Calculations on an isolated pair of neutral Kr and Sr atoms (lowest electronic state found, relative to the separate atoms) with scalar-relativistic Hartree-Fock (remark: not checked against measurements) yield an interatomic potential at 2.2 Å of 4.557 eV, an interatomic potential at 2.4 Å of 2.557 eV, an interatomic potential at 2.6 Å of 1.513 eV, an interatomic potential at 2.8 Å of 0.962 eV, an interatomic potential at 3 Å of 0.659 eV and an interatomic potential at 3.25 Å of 0.444 eV.
Calculations on an isolated neutral Rb–Pb atom pair (lowest state found, referenced to the free atoms) with scalar-relativistic ωB97M-V (remark: not checked against measurements) yield an interatomic potential at 0.8 Å of 705.2 eV, an interatomic potential at 0.9 Å of 438.2 eV and an interatomic potential at 1 Å of 279.6 eV.
Calculations on an isolated neutral Li–Fe atom pair (lowest state found, referenced to the free atoms) with scalar-relativistic PBE0 (remark: not checked against measurements) yield an interatomic potential at 0.07 Å of 9739.0 eV, an interatomic potential at 0.1 Å of 5734.1 eV, an interatomic potential at 0.125 Å of 4027.3 eV, an interatomic potential at 0.15 Å of 2968.4 eV, an interatomic potential at 0.2 Å of 1744.2 eV and an interatomic potential at 0.25 Å of 1085.7 eV.
With scalar-relativistic MP2, we obtain for an isolated pair of neutral Si and Sc atoms (lowest electronic state found, relative to the separate atoms) (remark: not checked against measurements) an interatomic potential at 1.6 Å of 4.689 eV, an interatomic potential at 1.8 Å of 0.840 eV, an interatomic potential at 2 Å of -0.761 eV and an interatomic potential at 2.2 Å of -1.233 eV.
Calculations on an isolated neutral C–I atom pair (lowest state found, referenced to the free atoms) with scalar-relativistic Hartree-Fock (remark: not checked against measurements; the basis may hold a barely bound electron too tightly) yield an interatomic potential at 0.15 Å of 10415.8 eV.
With scalar-relativistic Hartree-Fock, we obtain for an isolated neutral Sc–Ir atom pair (lowest state found, referenced to the free atoms) (remark: not checked against measurements; lacks spin-orbit coupling, which matters here) an interatomic potential at 1.6 Å of 6.109 eV and an interatomic potential at 1.8 Å of 2.153 eV.
Calculations on an isolated neutral V–Co atom pair (lowest state found, referenced to the free atoms) with scalar-relativistic Hartree-Fock (remark: not checked against measurements) yield an interatomic potential at 1.8 Å of 4.784 eV.
Calculations on an isolated neutral P–Ar atom pair (lowest state found, referenced to the free atoms) with scalar-relativistic CCSD(T) (remark: not checked against measurements) yield an interatomic potential at 2.8 Å of 0.358 eV, an interatomic potential at 3 Å of 0.176 eV, an interatomic potential at 3.25 Å of 0.062 eV and an interatomic potential at 3.5 Å of 0.013 eV.
Calculations on an isolated pair of neutral As and Se atoms (lowest electronic state found, relative to the separate atoms) with scalar-relativistic ωB97M-V (remark: not checked against measurements) yield an interatomic potential at 1.2 Å of 51.61 eV, an interatomic potential at 1.3 Å of 32.43 eV, an interatomic potential at 1.4 Å of 19.49 eV, an interatomic potential at 1.5 Å of 10.79 eV, an interatomic potential at 1.6 Å of 5.030 eV and an interatomic potential at 1.8 Å of -0.988 eV.
With scalar-relativistic MP2, we obtain for an isolated neutral Co–Ba atom pair (lowest state found, referenced to the free atoms) (remark: not checked against measurements; far from CCSD(T), as second order isn't enough) an interatomic potential at 1.4 Å of 16.62 eV, an interatomic potential at 1.5 Å of 7.691 eV, an interatomic potential at 1.6 Å of 1.989 eV and an interatomic potential at 1.8 Å of -2.511 eV.
Calculations on an isolated neutral Hf–Au atom pair (lowest state found, referenced to the free atoms) with scalar-relativistic r²SCAN (remark: not checked against measurements) yield an interatomic potential at 1 Å of 297.0 eV.
Calculations on an isolated neutral He–Re atom pair (lowest state found, referenced to the free atoms) with scalar-relativistic LDA (remark: not checked against measurements; lacks spin-orbit coupling, which matters here) yield an interatomic potential at 2 Å of 0.641 eV, an interatomic potential at 2.2 Å of 0.383 eV, an interatomic potential at 2.4 Å of 0.218 eV, an interatomic potential at 2.6 Å of 0.114 eV, an interatomic potential at 2.8 Å of 0.052 eV and an interatomic potential at 3 Å of 0.017 eV.
With scalar-relativistic ωB97M-V, we obtain for an isolated neutral Ga–Cd atom pair (lowest state found, referenced to the free atoms) (remark: not checked against measurements) an interatomic potential at 2.2 Å of 0.829 eV, an interatomic potential at 2.4 Å of 0.162 eV and an interatomic potential at 2.6 Å of -0.118 eV.
Calculations on an isolated neutral N–Mg atom pair (lowest state found, referenced to the free atoms) with scalar-relativistic CCSD(T) (remark: not checked against measurements) yield an interatomic potential at 0.07 Å of 10908.0 eV, an interatomic potential at 0.1 Å of 6479.8 eV, an interatomic potential at 0.125 Å of 4547.8 eV, an interatomic potential at 0.15 Å of 3354.2 eV, an interatomic potential at 0.2 Å of 2034.0 eV and an interatomic potential at 0.25 Å of 1341.8 eV.
Calculations on an isolated neutral He–Sb atom pair (lowest state found, referenced to the free atoms) with scalar-relativistic Hartree-Fock (remark: not checked against measurements) yield an interatomic potential at 2.4 Å of 0.587 eV, an interatomic potential at 2.6 Å of 0.344 eV, an interatomic potential at 2.8 Å of 0.199 eV, an interatomic potential at 3 Å of 0.115 eV and an interatomic potential at 3.25 Å of 0.057 eV.
Calculations on an isolated neutral P–K atom pair (lowest state found, referenced to the free atoms) with scalar-relativistic PBE0 (remark: not checked against measurements) yield an interatomic potential at 0.45 Å of 923.6 eV, an interatomic potential at 0.5 Å of 691.0 eV, an interatomic potential at 0.6 Å of 418.1 eV, an interatomic potential at 0.7 Å of 275.2 eV, an interatomic potential at 0.8 Å of 188.1 eV and an interatomic potential at 0.9 Å of 127.5 eV.
With scalar-relativistic ωB97M-V, we obtain for an isolated neutral Ni–Ru atom pair (lowest state found, referenced to the free atoms) (remark: not checked against measurements) an interatomic potential at 1.3 Å of 23.68 eV, an interatomic potential at 1.4 Å of 13.71 eV, an interatomic potential at 1.5 Å of 7.689 eV, an interatomic potential at 1.6 Å of 4.082 eV, an interatomic potential at 1.8 Å of -0.024 eV and an interatomic potential at 2 Å of -1.268 eV.
With scalar-relativistic MP2, we obtain for an isolated neutral Cu–Os atom pair (lowest state found, referenced to the free atoms) (remark: not checked against measurements) an interatomic potential at 0.35 Å of 7749.3 eV and an interatomic potential at 0.9 Å of 253.3 eV.
With scalar-relativistic PBE0, we obtain for an isolated neutral Li–Os atom pair (lowest state found, referenced to the free atoms) (remark: not checked against measurements; lacks spin-orbit coupling, which matters here) an interatomic potential at 1.3 Å of 6.904 eV, an interatomic potential at 1.4 Å of 4.219 eV, an interatomic potential at 1.5 Å of 2.422 eV, an interatomic potential at 1.6 Å of 1.146 eV, an interatomic potential at 1.8 Å of -0.501 eV and an interatomic potential at 2 Å of -1.347 eV.
With scalar-relativistic PBE0, we obtain for an isolated neutral Pd–Xe atom pair (lowest state found, referenced to the free atoms) (remark: not checked against measurements) an interatomic potential at 1.4 Å of 46.50 eV, an interatomic potential at 1.5 Å of 29.88 eV, an interatomic potential at 1.6 Å of 19.04 eV, an interatomic potential at 1.8 Å of 7.251 eV, an interatomic potential at 2 Å of 2.259 eV and an interatomic potential at 2.2 Å of 0.307 eV.
Calculations on an isolated neutral Co–La atom pair (lowest state found, referenced to the free atoms) with scalar-relativistic PBE0 (remark: not checked against measurements) yield an interatomic potential at 0.7 Å of 677.3 eV, an interatomic potential at 0.8 Å of 396.1 eV, an interatomic potential at 0.9 Å of 229.8 eV, an interatomic potential at 1 Å of 133.5 eV, an interatomic potential at 1.1 Å of 78.00 eV and an interatomic potential at 1.2 Å of 45.39 eV.
With scalar-relativistic Hartree-Fock, we obtain for an isolated system of two neutral calcium atoms (lowest state found, referenced to the free atoms) (remark: not checked against measurements) an interatomic potential at 0.5 Å of 892.5 eV, an interatomic potential at 0.6 Å of 544.5 eV, an interatomic potential at 0.7 Å of 345.0 eV, an interatomic potential at 0.8 Å of 216.2 eV, an interatomic potential at 0.9 Å of 141.0 eV and an interatomic potential at 1 Å of 98.57 eV.
With scalar-relativistic LDA, we obtain for an isolated neutral P–Pd atom pair (lowest state found, referenced to the free atoms) (remark: not checked against measurements) an interatomic potential at 0.25 Å of 7468.8 eV, an interatomic potential at 0.3 Å of 4936.2 eV, an interatomic potential at 0.35 Å of 3434.7 eV, an interatomic potential at 0.4 Å of 2415.6 eV, an interatomic potential at 0.45 Å of 1725.5 eV and an interatomic potential at 0.5 Å of 1264.0 eV.
With scalar-relativistic r²SCAN, we obtain for an isolated neutral Ga–Ge atom pair (lowest state found, referenced to the free atoms) (remark: not checked against measurements) an interatomic potential at 0.25 Å of 10109.6 eV, an interatomic potential at 0.3 Å of 6670.6 eV, an interatomic potential at 0.35 Å of 4404.9 eV, an interatomic potential at 0.4 Å of 3006.8 eV, an interatomic potential at 0.45 Å of 2139.5 eV and an interatomic potential at 0.5 Å of 1564.4 eV.
Calculations on an isolated pair of neutral Ar and Tl atoms (lowest electronic state found, relative to the separate atoms) with scalar-relativistic PBE0 (remark: not checked against measurements; lacks spin-orbit coupling, which matters here) yield an interatomic potential at 1 Å of 172.4 eV, an interatomic potential at 1.1 Å of 115.6 eV, an interatomic potential at 1.2 Å of 78.90 eV, an interatomic potential at 1.3 Å of 54.42 eV, an interatomic potential at 1.4 Å of 37.80 eV and an interatomic potential at 1.5 Å of 26.40 eV.
Calculations on an isolated neutral Mo–Au atom pair (lowest state found, referenced to the free atoms) with scalar-relativistic PBE0 (remark: not checked against measurements) yield an interatomic potential at 0.35 Å of 11047.0 eV, an interatomic potential at 0.4 Å of 7590.6 eV, an interatomic potential at 0.45 Å of 5288.5 eV, an interatomic potential at 0.5 Å of 3759.2 eV, an interatomic potential at 0.6 Å of 2049.8 eV and an interatomic potential at 0.7 Å of 1190.0 eV.
With scalar-relativistic Hartree-Fock, we obtain for an isolated neutral Kr–Pd atom pair (lowest state found, referenced to the free atoms) (remark: not checked against measurements) an interatomic potential at 1.3 Å of 50.18 eV, an interatomic potential at 1.4 Å of 33.01 eV, an interatomic potential at 1.5 Å of 21.79 eV, an interatomic potential at 1.6 Å of 14.37 eV, an interatomic potential at 1.8 Å of 6.215 eV and an interatomic potential at 2 Å of 2.713 eV.
With scalar-relativistic CCSD(T), we obtain for an isolated neutral Cl–Kr atom pair (lowest state found, referenced to the free atoms) (remark: not checked against measurements) an interatomic potential at 1.5 Å of 19.00 eV, an interatomic potential at 1.6 Å of 13.40 eV, an interatomic potential at 1.8 Å of 6.658 eV, an interatomic potential at 2 Å of 3.217 eV, an interatomic potential at 2.2 Å of 1.507 eV and an interatomic potential at 2.4 Å of 0.688 eV.
With scalar-relativistic ωB97M-V, we obtain for an isolated neutral Br–Ag atom pair (lowest state found, referenced to the free atoms) (remark: not checked against measurements) an interatomic potential at 1.3 Å of 45.09 eV, an interatomic potential at 1.4 Å of 28.27 eV, an interatomic potential at 1.5 Å of 17.28 eV, an interatomic potential at 1.6 Å of 10.02 eV, an interatomic potential at 1.8 Å of 2.012 eV and an interatomic potential at 2 Å of -1.411 eV.
With scalar-relativistic ωB97M-V, we obtain for an isolated neutral H–Cs atom pair (lowest state found, referenced to the free atoms) (remark: not checked against measurements) an interatomic potential at 1.2 Å of 7.915 eV, an interatomic potential at 1.3 Å of 5.254 eV, an interatomic potential at 1.4 Å of 3.332 eV, an interatomic potential at 1.5 Å of 1.908 eV, an interatomic potential at 1.6 Å of 0.836 eV and an interatomic potential at 1.8 Å of -0.598 eV.
Calculations on an isolated neutral Be–C atom pair (lowest state found, referenced to the free atoms) with scalar-relativistic Hartree-Fock (remark: not checked against measurements) yield an interatomic potential at 0.05 Å of 5148.6 eV, an interatomic potential at 0.07 Å of 3322.7 eV, an interatomic potential at 0.1 Å of 2029.4 eV, an interatomic potential at 0.125 Å of 1461.3 eV, an interatomic potential at 0.15 Å of 1098.4 eV and an interatomic potential at 0.2 Å of 667.2 eV.
Calculations on an isolated neutral Mn–Fe atom pair (lowest state found, referenced to the free atoms) with scalar-relativistic PBE0 (remark: not checked against measurements) yield an interatomic potential at 1.1 Å of 31.51 eV, an interatomic potential at 1.2 Å of 18.14 eV, an interatomic potential at 1.3 Å of 10.79 eV, an interatomic potential at 1.4 Å of 7.121 eV, an interatomic potential at 1.5 Å of 5.161 eV and an interatomic potential at 1.6 Å of 3.734 eV.